Computed values

DFT-PBEsol gives the band of the bend of OH bonded to Hf and Si (one mode per cell) at the reacting site after the step O-HfCl3* + H → O-HfCl2* + HCl (earlier: HfCl4 binds at O-H and loses Cl as HCl) on α-cristobalite SiO2(101) slab bearing 4.9 single silanols (≡Si-OH) per square nanometer of surface (lateral cell size 1.6 nm²) (remark: not checked against measurements; the product may have lower forms) a per-cell infrared absorption intensity for light polarized normal to the surface of 120 km/mol.